[HSE06-D3(BJ)//r2SCAN+rVV10 with a CCSD(T) cluster correction] (0001)-oriented α-quartz (SiO₂) with 9.7 × 10¹⁴ geminal surface hydroxyls per cm², etch step (*O)SiF3 + H2(g) → *OH + SiHF3(g) (H2 breaking the last Si-O back bond; once the site has reacted with 1 HF), 1.44 nm² surface cell (remark: r2SCAN+rVV10 missed its lab check on barriers): forward barrier from the adsorbed state = 2.41 eV, energy of the transition state with respect to the infinitely separated reactants = 2.31 eV, backward barrier from the surface-bound products = 1.63 eV
[r2SCAN+rVV10] bare m-HfO₂(1̄11), reaction MoF6 → MoF5* + F* (dissociative adsorption), 1.31 nm² surface cell (remark: this method missed its lab check on barriers; a higher saddle may lie on the way; a lower path may exist; the saddle covers only a later part of the step): activation energy from the start of the reaction path = 0.66 eV, ETS − E(separated reactants) = -3.39 eV, overall energy barrier (largest rise from any state to a later one) = 0.66 eV
[rev-vdW-DF2//r2SCAN+rVV10] clean Si(001)-2x1, one subsurface Ge just under the site, reaction SiH2Cl2(g) → SiHCl2* + H* (dissociative adsorption) at the two atoms of one dimer (bare Si and bare Si), 2.36 nm² surface cell (remark: r2SCAN+rVV10 missed its lab check on barriers): Ea (relative to the adsorbed state) = 0.29 eV, ETS − E(separated reactants) = -0.17 eV, reverse barrier = 2.01 eV, overall energy barrier (largest rise from any state to a later one) = 0.29 eV
[HSE06-D3(BJ)//r2SCAN+rVV10] (OH + H)/Si(100)-(2×1) at one pair per dimer with all OH along the same edge of the row, reaction O-H* + ZrCl4 → O-ZrCl3* + HCl (first ligand exchange), 1.18 nm² supercell (remark: r2SCAN+rVV10 missed its lab check on barriers): forward barrier from the adsorbed state = 0.71 eV, barrier height measured from the separated reactants = -0.66 eV, backward activation energy from the adsorbed product complex = 0.14 eV, effective barrier with desorption included (largest climb from any state to a later one along the reaction path) = 0.72 eV
[rev-vdW-DF2//r2SCAN+rVV10] hydroxylated alpha-Al₂O₃ (0001) surface with 15.3 bridging OH groups per square nanometre, reaction O-H* + O-SiH2I* → (O)2SiH2* + HI (later ligand exchange; following O-H* + SiH2I2 → O-SiH2I* + HI; the grafted Si is bonded to one O of the surface), 1.37 nm² surface cell (remark: r2SCAN+rVV10 missed its lab check on barriers; a lower path may exist; the products lie above the transition state; the saddle covers only part of the step): activation barrier = 0.63 eV
[rev-vdW-DF2//r2SCAN+rVV10] otherwise H-covered Ge(001) with a (2×1) reconstruction, reaction CH3* + H* → CH4(g) (recombinative desorption) at the two atoms of one dimer (Ge-CH3 and Ge-H), 2.56 nm² surface cell (remark: r2SCAN+rVV10 missed its lab check on barriers): activation barrier = 2.14 eV, backward barrier from the adsorbed products = 1.62 eV
[RPBE//r2SCAN+rVV10] adsorbate-free TiN(100), reaction Si2H6 → SiH3* + SiH3* (dissociative adsorption), 1.16 nm² surface cell (remark: r2SCAN+rVV10 missed its lab check on barriers): Ea (relative to the adsorbed state) = 0.37 eV, ETS − E(separated reactants) = 0.64 eV, reverse barrier = 0.22 eV, overall energy barrier (largest rise from any state to a later one) = 0.64 eV
[r2SCAN+rVV10] clean GaAs(111)B-2×2, reaction Ga(CH3)3(g) → Ga(CH3)2* + CH3* (dissociative adsorption) at two atoms of one trimer (bare As and bare As), 1.66 nm² cell (remark: this method missed its lab check on barriers): Ea (relative to the adsorbed state) = 1.40 eV, ETS − E(separated reactants) = 0.85 eV, overall energy barrier (largest rise from any state to a later one) = 1.40 eV
[RPBE//r2SCAN+rVV10] bare NiAl(110) slab, reaction aniline → C6H6N* + H* (by C-H scission), 0.92 nm² supercell (remark: r2SCAN+rVV10 missed its lab check on barriers): activation energy Ea referenced to the adsorbed state = 1.35 eV, energy of the transition state with respect to the separated reactants = 1.34 eV
[r2SCAN on r2SCAN+rVV10 geometries] porous low-k organosilicate glass (SiCOH) with two methyl groups per three Si atoms (simulated as Si₂₇C₁₈O₄₅H₅₄), reaction Si-CH3 + NH3 → Si-NH2 + CH4 of one molecule with one Si-CH3 bond, for the bond that gave the lowest TS in the search (remark: barely checked against measurements; the glass is a bond-switching model; probably about 0.2 eV too low, to judge by coupled cluster on molecules): ΔE‡ relative to the molecule's lowest minimum beside the bond = 2.36 eV
[optB88-vdW//r2SCAN+rVV10] wurtzite CoO(0001) with 5.7 bridging OH per nm² (a model of cobalt's native oxide), reaction O-H* + Ru(EtCp)2 → O-Ru(EtCp)* + EtCpH (Ru(EtCp)2 = bis(ethylcyclopentadienyl)ruthenium), 1.40 nm² cell (remark: r2SCAN+rVV10 missed its lab check on barriers; this method nearly closes the oxide's gap): activation energy Ea referenced to the adsorbed state = 1.74 eV, energy of the transition state with respect to the separated reactants = 0.63 eV
[r2SCAN+rVV10] (0001)-oriented β-Si₃N₄ covered by NH₂ and NH species at respective areal densities of 6.0 and 6.0 per nm², etch step (*N)2(*NH)Ti(NH2) + HF(g) + H2O(g) → (*N)2(*NH)TiF + H2O(g) + NH3(g) (HF replacing NH2, with H2O as the proton's relay; Ti in place of the reacting Si atom), 1.50 nm² surface cell (remark: this method missed its lab check on barriers): forward barrier from the adsorbed state = 0.11 eV, energy of the transition state with respect to the infinitely separated reactants = -1.27 eV, reverse barrier height (from an intermediate state) = 0.93 eV, effective barrier (largest energy rise from an earlier to a later state along the pathway, including desorption) = 0.84 eV